Compound & Symmetry & Method & Result \\
\hline
monoclinic La$_{3}$FeAu & C2/m & r2SCAN & main component V$_{zz}$ of the EFG tensor at Au -22.5 ×10²¹ V/m²; Au quadrupolar asymmetry parameter η$_{Q}$ 0.29; absolute value of eQV_zz/h at the gold nucleus 298 MHz; highest nuclear quadrupole resonance frequency of gold 151 MHz \\
tetragonal Mg$_{4}$PtAu & P4/mmm & r2SCAN & main component V$_{zz}$ of the EFG tensor at Pt -1.25 ×10²¹ V/m²; Pt quadrupolar asymmetry parameter η$_{Q}$ 0.00 \\
tetragonal LaRuIrB$_{2}$ & I-4m2 & r2SCAN & main component V$_{zz}$ of the EFG tensor at Ir 42.0 ×10²¹ V/m²; Ir quadrupolar asymmetry parameter η$_{Q}$ 0.00; absolute value of eQV_zz/h at the iridium nucleus 829 MHz; highest nuclear quadrupole resonance frequency of iridium 415 MHz \\
rhombohedral Sc$_{4}$PdPtCu$_{2}$ & R-3m & r2SCAN & main component V$_{zz}$ of the EFG tensor at Pt 1.16 ×10²¹ V/m²; Pt quadrupolar asymmetry parameter η$_{Q}$ 0.00 \\